Simulation summary

When an O atom (bonded to 1 In, 2 Ga and 1 Zn at 1.89 to 2.22 Å) in amorphous InGaZnO4 (defect-free, quenched sample 8) is calculated with LAK on r²SCAN geometries (remark: such values missed their lab check; a learned potential made the glass), the ¹⁷O quadrupolar coupling constant C_Q is 3.28 MHz.